{"compound": "iron gallium boride (Fe2GaB2)", "space_group": "Cmmm", "method": "r2SCAN", "formation energy [eV per atom]": -0.14}
{"compound": "NaAg3Ti4O12", "space_group": "Im-3", "method": "r2SCAN", "formation energy [eV per atom]": -2.16}
{"compound": "Zr3V2Sn3N", "space_group": "P63/mcm", "method": "r2SCAN", "formation energy [eV per atom]": -0.81}
{"compound": "Ba3HfSnSe4S3", "space_group": "P6_3", "method": "r2SCAN+rVV10", "formation energy [eV per atom]": -1.80}
{"compound": "Sr3Sc4O9", "space_group": "R3", "method": "HSE06", "formation energy [eV per atom]": -3.37}
{"compound": "thallium gallium oxide (TlGaO2)", "space_group": "Ima2", "method": "r2SCAN", "formation energy [eV per atom]": -1.57}
{"compound": "Zr5TlB8Bi", "space_group": "P-6m2", "method": "r2SCAN+rVV10", "formation energy [eV per atom]": -0.89}
{"compound": "MnAg3In2 intermetallic", "space_group": "Pm", "method": "PBEsol", "formation energy [eV per atom]": 0.09}